First-principles data

half-Heusler TiNiGe
functional: DFT (PBEsol)
Hill shear modulus: 91.27 GPa
aggregate Young's modulus Y (VRH): 230.3 GPa
elastic modulus C11: 266.1 GPa
elastic modulus C12: 108.3 GPa
elastic modulus C44: 100.6 GPa
isotropic Poisson ratio (VRH): 0.262

ordered Ba1.5Ca0.5ZnNSb (No. 6)
functional: HSE06 hybrid DFT
volume per atom: 27.3 A^3/atom

Sb3Te2 (No. 166), neutral vacant Sb site (Va_Sb) (6-fold site), 65-site supercell, μ_Te at the Te-rich limit
functional: DFT-LDA
remark: doubtful: it includes the strain energy of another functional's geometry
formation energy: 2.21 eV

MgTi2O4 (No. 160), N substituting for O (N_O) (site 4 of 4), 1-in-16 replacement
functional: MACE-MPA-0 (machine-learned potential)
substitution energy: 2.33 eV

ScInN2 (P3m1)
functional: DFT (PBEsol)
bulk modulus B: 128 GPa

TiBr2I (Amm2), neutral O interstitial, 32-atom cell
functional: r2SCAN+D3(BJ)
calculated largest eigenvalue gap in the neighborhood of the Fermi level: 0.420 eV
calculated energy gap between occupied and unoccupied states: 0.394 eV

ZrNbO4 (No. 109)
functional: r2SCAN meta-GGA
DOS within ~0.4 eV of EF: 0.492 states/eV per atom

SrTi2O5 (C2), neutral Ti vacancy (site 3 of 3), 48-atom cell
functional: HSE06 hybrid DFT
calculated largest eigenvalue gap in the neighborhood of the Fermi level: 2.240 eV
calculated energy gap between occupied and unoccupied states: 2.240 eV
maximum local spin moment: 0.894 Bohr magnetons

(11-20) MnCo3 surface (No. 187), 7.3 Å thick film
functional: MEAM (force field)
surface energy: 1.90 J m⁻²

Rb2CrF5 (P4/mmm), O substituting for F (2-fold site), 1 in 20
functional: HSEsol
calculated energy gap between occupied and unoccupied states: 2.720 eV
total magnetic moment per cell: 1 Bohr magnetons
maximum local spin moment: 2.536 Bohr magnetons

(100) Ir3Pt surface (No. 139), 5.8 Å thick film
functional: r2SCAN meta-GGA
vacuum work function: 5.55 eV

Ba3In2As3P (Cm)
functional: DFT-LDA
remark: doubtful: it includes the strain energy of another functional's geometry
E_form: -0.87 eV atom⁻¹